Computed values

Within optB88-vdW, a Mo substitutional on W (next to 2 S and 4 Se) in W₃ReSSe₇ (P1) (1 of 6 replaced) (remark: doubtful: the cells may differ in a second way, such as a distortion that only some of them made, so their differences needn't come from the stated change) is found to have an electronic DOS in a window of about ±0.4 eV centered on the Fermi energy of 0.186 states/eV per atom.